CaBi$_{6}$O$_{4}$(PO$_{4}$)$_{4}$ [P$\bar{1}$, no. 2] was studied in DFT-r2SCAN, where its mean on site force constant (Ca) equals 96 N/m, its mean on site force constant (Bi) equals 192 N/m, its mean on site force constant (P) equals 962 N/m and its mean on site force constant (O) equals 279 N/m.